r²SCAN on HSE06 geometries predicts that a Ta(Hf)-Mg(Hf) pair in monoclinic hafnium dioxide [P2_1/c] (defect charge -2, electron spin 1/2, point symmetry ~C1) has a total spin population on the Hf atoms of 0.12 electrons, a total spin population on the Mg atoms of 0.00 electrons, a total spin population on the O atoms of 0.26 electrons and a total spin population on the Ta atoms of 0.63 electrons.

r²SCAN+rVV10 gives the band of the C-C stretch of CH bonded to two C and Ru (mixed with the bend of CH bonded to two C and Ru; the higher in wavenumber of 2 such; 2 modes per cell) at the reacting site after the step RuCp2 → Ru(C5H5)* + C5H5* on bare W(110) (1.1 nm² cell) (remark: such values missed their lab check in r2SCAN+rVV10; the product may have lower forms) an intensity-weighted mean harmonic frequency of 1370 cm-1 and a harmonic vibrational frequency upon H-to-D isotopic substitution of 1334 cm-1.

DFT (r2SCAN) gives Na(Ga) in monoclinic gallia (Ga site with 6 O ligands, mean bond length 2.00 Å, net spin moment 2 μB when the charge is +2 and 1 μB when it is +1) (remark: one charge would lose its carrier to a band; this method missed its lab check) a (+/2+) CTL above the VBM of -0.13 eV and a (+/2+) CTL below the CBM of 3.15 eV.

PBE0-D3(BJ)//ωB97X-D3(BJ) gives the reactant complex (RC) of the protolysis Pt(OH)F5(g) + H2O(g) → Pt(OH)2F4(g) + HF(g) (triplet spin state) (remark: not checked against measurements; strong spin-orbit coupling is left out) an enthalpy at 298 K with respect to the infinitely separated reactants of -43.2 kJ mol⁻¹.

hybrid DFT (HSE06) predicts that Mg(Al) in theta-aluminium oxide [C2/m] (charge +1, spin 1, on the Al site with 6 O at a mean 1.93 Å, about Cs symmetry, nucleus: Al with 6 O at 1.87 to 1.97 Å, 1.97 Å from the atom with the most spin, mean of 2 alike) (remark: the isotropic part lacks core polarization) has an isotropic ²⁷Al HFCC of -7.67 MHz and an axial part b of the aluminum-27 hyperfine interaction (A∥ = A_iso + 2b) of 0.57 MHz.

DFT (PBEsol) predicts that wurtzite BeO doped with 33.3% Zn on the cation sites (zero external stress, single Be32Zn16O48 SQS cell, concerted ferroelectric switching via layered hexagonal geometry) has a half the switched polarization along c of 108.8 μC cm⁻².

HSE06 on r²SCAN geometries predicts that the O atom (of those within 4 Å) whose 1s level changes most at an O vacancy holding one H (charge -1; with two electrons trapped on metals) in a-InGaZnO (In:Ga:Zn = 3:2:1) (remark: such values missed their lab check; a learned potential made the glass; most sites may ionize in a larger cell; some sites include a lasting rearrangement of the glass; most sites are probably less stable than at charge +1) has a mean abs(C_Q) of ¹⁷O over 4 sites coordinated by 3 In of 5.28 MHz, a 3-site mean of the magnitude of C_Q = eQV_zz/h for O-17 bound to 3 In and 1 Zn of 3.06 MHz and a size of the quadrupole coupling C_Q of ¹⁷O, mean over the 5 sites where it's bonded to 1 In, 1 Ga and 1 Zn of 4.97 MHz.

HSE06-D3(BJ)//r²SCAN+rVV10 with a ωB97M-V cluster correction gives the reaction O-SiH2(NMe2)* + H2O → O-SiH2(OH)* + HNMe2 (co-reactant's ligand exchange; following O-H* + SiH2(NMe2)2 → O-SiH2(NMe2)* + HNMe2; the grafted Si is bonded to one O of the surface) on α-cristobalite SiO2(101) with 4.9 single silanols per nm² (1.63 nm² cell) (remark: r2SCAN+rVV10 missed its lab check on barriers) an E_act (adsorbed reactants → TS) of 0.71 eV, a ΔE‡ relative to separated reactants of 0.01 eV, a backward activation energy from the adsorbed product complex of 0.78 eV and an overall activation energy (maximum energy increase from any state to any later state, including desorption) of 0.71 eV.

DFT (r2SCAN) predicts that α-phase Ga2O3 (space group R-3c) with 6.25% of the Ga atoms replaced by Hf (2.6×10²¹ cm⁻³) (regularly spaced neutral dopants, constrained to the pristine r2SCAN cell, no SO coupling) (remark: not checked against measurements) has an EV(doped) − EV(undoped) with the host cores aligned of -0.132 eV, a spectral weight PKm(k) of the valence band edge state of 93 %, a Hf contribution to the valence band maximum of 0.3 %, a doping-induced conduction band edge shift (aligned at the host cores) of 0.102 eV, a Bloch spectral weight of the CB edge of 96 % and a fraction of the conduction band edge state on hafnium of 1.3 %.

RPBE on r²SCAN geometries predicts that zirconium in place of an ruthenium atom in amorphous Ru72B28 (averaged over sites) (remark: not checked against measurements; a learned potential made the glass) has an E_sub (vs. bulk Zr and bulk Ru) of -1.03 eV.

rev-vdW-DF2 predicts that the reaction Ru(dmbd)(CO)3* → Ru(dmbd)(CO)2* + CO* on Ru(0001) precovered with 7.5 NH per nm² (1.59 nm² cell, dmbd: 2,3-dimethylbutadiene) (remark: this method missed its lab check on clean surfaces' barriers; the layer has a lower arrangement that the search missed) has a saddle-point energy with respect to the gaseous reactant of -2.82 eV and a coverage-induced shift of the transition-state energy from its clean-surface value, both relative to the gas phase of 0.75 eV.

r²SCAN+rVV10 predicts that a wurtzite Al0.67Sc0.33N(0001) capacitor with short-circuited Mo(110) electrodes (8 cation planes thick, ordered alloy with zigzag chains of the rarer cation, at -2% biaxial strain, bcc Mo strained to fit the film, abrupt single-domain model, planes counted from the interface that the polarization points away from) (remark: not checked against measurements; the electrode is strained by up to 6.3%) has a DOS at the Fermi level in cation layer 1 of 0.040 per eV per cation, a DOS at the Fermi level in cation layer 2 of 0.0034 per eV per cation, a DOS at the Fermi level in cation layer 3 of 0.00044 per eV per cation, a DOS at the Fermi level in cation layer 4 of 6.1e-05 per eV per cation, a DOS at the Fermi level in cation layer 5 of 0.00016 per eV per cation and a DOS at the Fermi level in cation layer 6 of 0.00096 per eV per cation.

ωB97M(2) with measured sublimation enthalpies and rev-vdW-DF2's formation energy of the solid predicts that the reaction RuCl2(CO)3(g) + Al(CH3)3(g) → RuAl(s) + 1/2 C2H6(g) + 2 CH3Cl(g) + 3 CO(g) (remark: the same calculation in ωB97M-V missed its lab check) has a ΔrH(298 K) of 0.46 eV.

DFT (r2SCAN) predicts that the Mn-C pair (Mn on Ir's site and interstitial C) in Ir [Fm-3m] (108-site supercell) has a pair separation r(Mn–C) for the most stable structure identified of 2.05 Å.

DFT (r2SCAN) gives an In atom (neighbours O at 2.10, 2.11, 2.12, 2.39 and 2.48 Å; nearest metal Ga at 2.92 Å; 2.01 Å from the defect) at an O vacancy with one H 4.0 Å away (charge 0; as H on metal; the missing O was bonded to 2 In and 2 Zn; the metals nearest to the vacant site are Ga at 1.8 Å, In at 2.0 Å, Zn at 2.1 Å, Zn at 2.8 Å and Zn at 3.3 Å) in a-InGaZnO (In:Ga:Zn = 1:1:2) (remark: a learned potential made the glass; this form is never the stable one in HSE06) a s contribution to the local spin moment in the PAW sphere of 0.021 electrons, a p spin population ρp inside the atom's PAW sphere of 0.021 electrons and a d component of the site-projected spin magnetisation (PAW sphere) of 0.007 electrons.

DD-r²SCAN gives a N(O)-Mg(Zn) pair in indium gallium zinc oxide [P2/m] (cation-ordered cell, O site with 2 Ga + 2 Zn neighbours and average bond length 2.03 Å, M = 1 μB at charge 0, M = 0 μB at charge -1) (remark: the pair isn't bound at some charges; from an extrapolated curve; such barriers missed their lab check, and real ones can be far lower) a classical barrier for hole capture at charge state -1 (configuration-coordinate diagram) of 0.65 eV.

rev-vdW-DF2//r²SCAN+rVV10 predicts that the ligand transfer F* + Sn(acac)2 → acac* + SnF(acac), which hands acac to a top Sn atom (originally bonded to 5 O and 1 F) on fluorinated (110) surface of rutile SnO2 bearing 9.3 F atoms per nm² (1.29 nm² surface cell) (remark: not checked against measurements; a structure isn't fully relaxed; its electronic state is in doubt; sensitive to the slab's thickness) has an adsorption energy of the unreacted molecule (negative = exothermic) of -3.99 eV.

CCSD(T)//ωB97X-D3(BJ) predicts that the gas-phase ion-pair formation e⁻ + Y(NH2)(NMe2)2 → Y(NH2)(NMe2)⁺ + NMe2⁻ + e⁻ (remark: not checked against measurements) has a thermochemical threshold at 0 K of 8.49 eV.

DFT (r2SCAN) gives an O atom (bonded to 3 In and 1 Zn; 3.26 Å from the defect) at an O vacancy (charge +2; the missing O was bonded to 2 In, 1 Ga and 1 Zn; nearest metals Zn at 2.0 Å, Ga at 2.5 Å, In at 2.6 Å, In at 2.7 Å and Ga at 2.8 Å) in a-InGaZnO (In:Ga:Zn = 2:1:2) (remark: such values missed their lab check; a learned potential made the glass) a nuclear quadrupole coupling constant C_Q of ¹⁷O of -2.91 MHz and an asymmetry parameter of the nuclear quadrupole interaction of 0.17.

HSE06 on r²SCAN geometries predicts that an O atom (bonded to 3 In at 2.04 to 2.11 Å) (the lower in coupling of 2 such) in amorphous In2O3 (defect-free quenched configuration #5) (remark: such values missed their lab check; a learned potential made the glass) has a nuclear quadrupole coupling constant C_Q of ¹⁷O of 5.28 MHz.

transition-state theory with Eckart tunneling on CCSD(T)//ωB97X-D3(BJ) gives the gas-phase formation of RuCl3I and AlClI2 from RuCl4 and AlI3 via ligand exchange (remark: not checked against measurements; in ωB97M-V at 300 °C it's limited by collisions, so only an upper bound; a ground state's spin is unsure; overstated, as the saddle lies below the reactants; its basis overbinds saddles with such heavy atoms, so the barrier is probably too low) a decadic logarithm of the reaction rate constant in cm³ per molecule per second at 100 °C in the high-pressure limit of -9.7, a decadic logarithm of the reaction rate constant in cm³ per molecule per second at 200 °C in the high-pressure limit of -9.7, a decadic logarithm of the reaction rate constant in cm³ per molecule per second at 300 °C in the high-pressure limit of -9.7 and a decadic logarithm of the reaction rate constant in cm³ per molecule per second at 400 °C in the high-pressure limit of -9.6.

hybrid DFT (HSE06) gives a N(O)-Ga(Zn) pair in zinc(II) oxide (minimum-energy configuration at every charge state) (remark: not checked against measurements) a lowest principal value of the elastic dipole tensor for q = +1, EF = E_VBM (positive = expansive) of -0.8 eV, a P2 (principal elastic dipole components ordered P1 ≤ P2 ≤ P3, positive = expansive), q = +1, EF = E_VBM of 3.5 eV and a maximum eigenvalue of the elastic dipole tensor Pij for q = +1 and EF = E_VBM (positive = expansive) of 3.5 eV.

TASK on r²SCAN+rVV10 geometries gives 2H-WS2 (P63/mmc) substitutionally doped with vanadium to 5.7×10²⁰ cm⁻³ (3.12% of the tungsten sites) (bulk layered structure, periodically repeated neutral impurities, r2SCAN+rVV10 lattice of the pure host, spin-orbit coupling not included) (remark: the same calculation in HSE06 missed its lab check) an optical effective mass of the undoped host at the same hole concentration in the rigid-band approximation of 0.740 mₑ and an unscreened plasma energy Ep for an equal density of holes in the frozen band structure of the undoped crystal of 1.04 eV.

DFT (r2SCAN) gives vacancy-mediated In diffusion in molybdenum hemicarbide [Pbcn] (Mo-site substitution plus Mo vacancy, a < c < b cell convention, element-rich limits at the elemental phases or spontaneous vacancy onset, ignoring other compounds) (remark: this method missed its lab check; diffusion in real samples may be far faster) a diffusion activation energy at the equilibrium vacancy concentration under Mo-rich conditions of 4.96 eV and a diffusion activation energy at the equilibrium vacancy concentration under C-rich conditions of 4.70 eV.